Simulation summary

Task: estimate the HSE06 result for the N_As-V_As complex in gallium(III) arsenide (GaAs) (M_tot = 0 μ_B at q = +1, M_tot = 1 μ_B at q = 0) (remark: one charge is never the lowest (negative U); such values missed their lab check).
Answer: luminescence band width at 0 K for capture of a hole by the defect with charge 0 0.17 eV

Q: What does r2SCAN give for Be on Al's site next to interstitial H in wurtzite AlN (P63mc) (net spin 1 μB at charge -1 and 0 μB at charge -2) (remark: one charge is never the lowest (negative U); the pair isn't bound at some charges; such values missed their lab check)?
A: The luminescence band width at 0 K for capture of a hole by the defect with charge -2 is 0.60 eV.

Q: What does HSE06 give for an Ag_Si center in zinc-blende Si0.5Ge0.5 (F-43m, no. 216) (chemically ordered alloy, total spin moment of 1 μ_B in the 0 charge state and 2 μ_B in the -1 charge state) (remark: the spin is unsure; such values missed their lab check)?
A: The emission linewidth at 0 K for electron capture by the 0 charge state is 0.04 eV and the luminescence band width at 0 K for capture of a hole by the defect with charge -1 is 0.07 eV.

Q: What does HISS give for the Pt_Si-Si_i complex in silicon (Si) (M_tot = 1 μ_B at q = +1, M_tot = 0 μ_B at q = 0) (remark: it has rearranged away from the named sites; such values missed their lab check)?
A: The emission linewidth at 0 K for electron capture by the +1 charge state is 0.13 eV.

Task: estimate the DD-r²SCAN result for the B_Si-P_Si complex in α-quartz silicon dioxide (spin state with total moment 1 μB for defect charge +1 and 0 μB for defect charge 0, metastable form of the defect at charge 0) (remark: such values missed their lab check).
Answer: emission linewidth at 0 K for electron capture by the +1 charge state 0.67 eV

Q: What does DD-r²SCAN give for a Tc_Ti center in tetragonal STO (M_tot = 1 μ_B at q = +2, M_tot = 2 μ_B at q = +1) (remark: depends on the cell's size; may include a distortion of the host itself; such values missed their lab check)?
A: The emission linewidth at 0 K for electron capture by the +2 charge state is 0.51 eV and the luminescence band width at 0 K for capture of a hole by the defect with charge +1 is 0.49 eV.

Q: What does HISS give for Mg on Si's site next to interstitial F in 4H-SiC (P63mc) (on the quasi-cubic site of Si, net spin 1 μB at charge 0 and 0 μB at charge -1) (remark: such values missed their lab check)?
A: The emission linewidth at 0 K for electron capture by the 0 charge state is 0.36 eV and the luminescence band width at 0 K for capture of a hole by the defect with charge -1 is 0.34 eV.

Q: What does HISS give for interstitial Fe in alpha-Al2O3 (R-3c) (net spin 1 μB at charge +3 and 0 μB at charge +2) (remark: the spin is unsure; such values missed their lab check)?
A: The emission linewidth at 0 K for electron capture by the +3 charge state is 0.78 eV and the luminescence band width at 0 K for capture of a hole by the defect with charge +2 is 0.77 eV.

Q: What does HSE06 give for a Ti_W center in 2H-tungsten disulphide (M_tot = 0 μ_B at q = 0, M_tot = 1 μ_B at q = -1) (remark: such values missed their lab check)?
A: The emission linewidth at 0 K for electron capture by the 0 charge state is 0.03 eV and the luminescence band width at 0 K for capture of a hole by the defect with charge -1 is 0.03 eV.

Task: estimate the DD-r²SCAN result for a C_O center in A-type lanthana (spin state with total moment 1 μB for defect charge +1 and 2 μB for defect charge 0, metastable form of the defect at charge 0) (remark: one charge is never the lowest (negative U); the host also self-traps holes; such values missed their lab check).
Answer: luminescence band width at 0 K for capture of a hole by the defect with charge 0 0.44 eV

Task: estimate the r2SCAN result for the Mg_C-V_C complex in diamond (carbon) (M_tot = 2 μ_B at q = -2, M_tot = 1 μ_B at q = -3) (remark: an unsure charge correction; such values missed their lab check).
Answer: emission linewidth at 0 K for electron capture by the -2 charge state 0.11 eV and luminescence band width at 0 K for capture of a hole by the defect with charge -3 0.11 eV

Task: estimate the DD-r²SCAN result for the O_N-H_i complex in beta-silicon nitride (N site in a shell of 3 Si, mean radius 1.73 Å, charge states +2 and +1 with net moments of 0 μB and 1 μB respectively) (remark: one charge is never the lowest (negative U); the pair isn't bound at some charges; such values missed their lab check).
Answer: luminescence band width at 0 K for capture of a hole by the defect with charge +1 0.63 eV

Q: What does r2SCAN give for a Mo_Ga center in beta-gallium(III) oxide (C2/m, no. 12) (Ga site in a shell of 6 O, mean radius 2.00 Å, charge states +1 and 0 with net moments of 2 μB and 3 μB respectively) (remark: the host also self-traps holes; such values missed their lab check)?
A: The luminescence band width at 0 K for capture of a hole by the defect with charge 0 is 0.53 eV.

Task: estimate the HSE06 result for the C_Ge-C_Ge complex in germanium (Ge) (M_tot = 1 μ_B at q = -1, M_tot = 0 μ_B at q = -2) (remark: the spin is unsure; the pair isn't bound at some charges; such values missed their lab check).
Answer: luminescence band width at 0 K for capture of a hole by the defect with charge -2 0.11 eV

Task: estimate the HISS result for Bi on Y's site in cubic Y2O3 (Ia-3) (on the Y site with 6 O neighbours at a mean 2.28 Å, net spin 1 μB at charge -1 and 0 μB at charge -2, in a metastable form at charge -1) (remark: one charge is never the lowest (negative U); the host also self-traps holes; such values missed their lab check).
Answer: luminescence band width at 0 K for capture of a hole by the defect with charge -2 0.46 eV

Q: What does DD-r²SCAN give for an Os_Cd center in cadmium telluride (CdTe) (M_tot = 1 μ_B at q = +1, M_tot = 2 μ_B at q = 0) (remark: the spin is unsure; such values missed their lab check)?
A: The emission linewidth at 0 K for electron capture by the +1 charge state is 0.09 eV and the luminescence band width at 0 K for capture of a hole by the defect with charge 0 is 0.10 eV.